Simulation summary

Mo(110) surface, no adsorbates or surface termination groups, reaction Ru(dmbd)(CO)3 → Ru(dmbd)(CO)2* + CO* (dissociative adsorption; dmbd = 2,3-dimethylbutadiene), 1.12 nm² cell by rev-vdW-DF2//r2SCAN+rVV10 (remark: r2SCAN+rVV10 missed its lab check on barriers) → activation barrier (from the adsorbed state) 0.44 eV, transition-state energy (relative to the separated reactants) -4.63 eV, reverse barrier 0.34 eV
Cl-terminated Si(001)-(2×1) under +1.5% in-plane strain, reaction SiCl2(g) + Cl* → SiCl3* (insertion in a surface bond) at a surface Si atom, 2.44 nm² cell by HSE06-D3(BJ)//r2SCAN+rVV10 (remark: not checked against measurements) → activation barrier (from the adsorbed state) 0.30 eV, transition-state energy (relative to the separated reactants) -0.07 eV, reverse barrier 1.77 eV, overall barrier (largest rise from any state to a later one) 0.30 eV
H-terminated Si(110) except at the reaction site, reaction GeH4(g) → GeH3* + H* (dissociative adsorption) at two bonded surface atoms (bare Ge and bare Ge), 1.25 nm² cell by HSE06-D3(BJ)//r2SCAN+rVV10 with a ωB97M-V cluster correction (remark: r2SCAN+rVV10 missed its lab check on barriers) → activation barrier (from the adsorbed state) 0.92 eV, transition-state energy (relative to the separated reactants) 0.52 eV, reverse barrier 2.49 eV, overall barrier (largest rise from any state to a later one) 0.92 eV
non-crystalline HfO$_2$ with 6.7 surface OH groups per square nanometer, reaction O-H* + Ru(chd)(CO)3 → O-Ru(CO)3(chd·H)* (Ru(chd)(CO)3 = tricarbonyl(1,3-cyclohexadiene)ruthenium), 1.19 nm² cell by r2SCAN+rVV10 (remark: this method missed its lab check on barriers; a lower path may exist; one patch of a glass that a learned potential made) → activation barrier (from the adsorbed state) 2.27 eV, transition-state energy (relative to the separated reactants) 1.22 eV
amorphous Al2O3 with 7.2 OH per nm², reaction O-H* + BuCN → O-(BuCN·H)* (BuCN = pentanenitrile), 1.11 nm² cell by ωB97M-V//r2SCAN+rVV10 (remark: r2SCAN+rVV10 missed its lab check on barriers; a higher saddle may lie on the way; one patch of a glass that a learned potential made; the slab has a lower form) → activation barrier (from the adsorbed state) 1.68 eV, transition-state energy (relative to the separated reactants) 0.48 eV
SiO$_2$ (amorphous, dried, strained exposed Si, 1.4 free OH/nm²), reaction SiCl4 → SiCl3* + Cl* (opening one of the surface's Si-O bonds), 1.45 nm² cell by HSE06-D3(BJ)//r2SCAN+rVV10 (remark: r2SCAN+rVV10 missed its lab check on barriers; one patch of a glass that a learned potential made; the slab has a lower form) → activation barrier (from the adsorbed state) 0.74 eV, transition-state energy (relative to the separated reactants) 0.03 eV
GaAs(110), with one OH on each top Ga and one H on each top As, etch step *Ga + *OH + HI(g) → *Ga-I + H2O(g) (HI turning OH into H2O), 1.35 nm² cell by HSE06-D3(BJ)//r2SCAN+rVV10 (remark: not checked against measurements; a higher saddle may lie on the way; the saddle covers only a later part of the step; the surface is metastable, as it has a lower form) → activation barrier (from the start of the path) 0.08 eV, transition-state energy (relative to the separated reactants) -1.14 eV, overall barrier (largest rise from any state to a later one, desorption included) 0.51 eV
β-Si3N4(0001) with 6.0 NH2 and 6.0 NH per nm², etch step (*N)2(*NH)Si(NH2) + COF2(g) → (*N)2(*NH)SiF + NH2(COF)(g) (COF2 replacing NH2), 1.50 nm² cell by r2SCAN+rVV10 (remark: this method missed its lab check on barriers; a barrierless path may exist) → activation barrier (from the adsorbed state) 0.64 eV, transition-state energy (relative to the separated reactants) 0.01 eV, reverse barrier (from the adsorbed products) 2.40 eV, overall barrier (largest rise from any state to a later one, desorption included) 0.73 eV
otherwise H-covered 4H-SiC(000-1) with bilayer steps, reaction SiHCl3(g) → SiCl3* + H* (dissociative adsorption; SiCl3 goes to the C atom and H to the Si atom) at an atom of a step's edge and a top atom bonded to it (bare Si and bare C), 2.62 nm² cell by r2SCAN+rVV10 (remark: this method missed its lab check on barriers) → activation barrier (from the adsorbed state) 0.25 eV, transition-state energy (relative to the separated reactants) -0.25 eV, reverse barrier 2.95 eV, overall barrier (largest rise from any state to a later one) 0.25 eV
Ge(111) surface covered with adsorbed hydrogen, reaction GeH3(g) + H* → GeH4(g) (abstraction by a radical) at a surface Ge atom, 1.25 nm² cell by HSE06-D3(BJ)//r2SCAN+rVV10 with a ωB97M-V cluster correction (remark: r2SCAN+rVV10 missed its lab check on barriers) → activation barrier (from the adsorbed state) 0.33 eV, transition-state energy (relative to the separated reactants) 0.09 eV, reverse barrier (from the adsorbed products) 0.86 eV, overall barrier (largest rise from any state to a later one, desorption included) 0.33 eV
fluorinated (10$\bar{1}$0)-oriented wurtzite ZnO, fluorine areal density 11.9×10¹⁴ cm⁻², ligand transfer F* + NbCl5 → Cl* + NbFCl4, which hands Cl to a top Zn atom (originally bonded to 4 F and 1 O), 1.34 nm² cell by rev-vdW-DF2//r2SCAN+rVV10 (remark: r2SCAN+rVV10 missed its lab check on barriers; a higher saddle may lie on the way; a ligand has nearly transferred in the adsorbed state; a lower path may exist; much of the barrier may be the way back from a partly reacted state; the surface is metastable, as it has a lower form) → activation barrier (from the adsorbed state) 0.19 eV